## LiCN4H2O, two-dimensional crystal
HISS results
IP: 6.77 eV